Calculated properties

At the transition-state theory on optB88-vdW//r2SCAN+rVV10 level, the reaction O-H* + MoO2Br2 → O-MoO2Br* + HBr at a full inhibitor layer of (dimethylamino)trimethylsilane (bound by SiMe3(NMe2) + H* → SiC3H9* + C2H7N; 2.8 per nm²), less one molecule per cell, on a-SiO₂ (4.1 OH/nm²) (in-plane cell area 1.45 nm², pressure of the gas 10 Pa) (remark: not checked against measurements; one patch of a glass that a learned potential made; the slab has a lower form; with estimated vibrations) shows a log10 of the site-normalised net rate (s⁻¹) at 250 °C, parallel reactions not considered of -1.7, a log10 of the site-normalised net rate (s⁻¹) at 400 °C, parallel reactions not considered of -1.5 and a log10 of the site-normalised net rate (s⁻¹) at 550 °C, parallel reactions not considered of -1.3.